DFT results

rev-vdW-DF2 gives SbGaSe2Te (P3m1) an average volume per atom of 26.2 A^3/atom.
DFT-PBEsol gives Mg3SbBi (P3m1) an average volume per atom of 26.6 A^3/atom.
PET-MAD-S 1.6 (machine-learned potential) gives Ta2N2PCl (Pc) (-2% biaxial strain in the (010) plane) an average volume per atom of 13.9 A^3/atom.
SevenNet-0 (machine-learned potential) predicts that In4YSc3N8 (P3m1) (-1% biaxial strain in the (11-20) plane) has an average volume per atom of 15.6 A^3/atom.
DFT-r2SCAN predicts that Al2NP (Ima2) has an average volume per atom of 15.0 A^3/atom.
DFT-PBEsol predicts that FePb2TeO6 (Fm-3m) has an average volume per atom of 13.0 A^3/atom.
GFN1-xTB (tight binding) gives VTi2C3 (Immm) an average volume per atom of 9.2 A^3/atom.
rev-vdW-DF2 predicts that Ga2TeSe (R3m) has an average volume per atom of 27.8 A^3/atom.
CHGNet 0.3.0 (machine-learned potential) predicts that MnFeGe (P63/mmc) has an average volume per atom of 12.4 A^3/atom.
DFT-PBEsol gives BaSrZr2O6 (Amm2) an average volume per atom of 14.4 A^3/atom.
DFT-r2SCAN gives lead zirconate titanate 50/50 (P4mm) (+2.4% biaxial strain in the (001) plane) an average volume per atom of 13.9 A^3/atom.
DFT (LDA) gives Sn4Cu3Au (C2) (+0.5% biaxial strain in the (001) plane) an average volume per atom of 18.9 A^3/atom.
DFT (LDA) predicts that GaInZn3O6 (R3m) has an average volume per atom of 11.5 A^3/atom.
rigid-ion Morse (force field) predicts that SnGe3O8 (C2/m) (+0.5% biaxial strain in the (001) plane) has an average volume per atom of 10.1 A^3/atom.
CHGNet 0.3.0 (machine-learned potential) predicts that Zn2Li2PAs (R3m) (+3.6% biaxial strain in the (0001) plane) has an average volume per atom of 17.4 A^3/atom.
DFT-PBEsol predicts that Al4CuRh (P4/mmm) has an average volume per atom of 16.3 A^3/atom.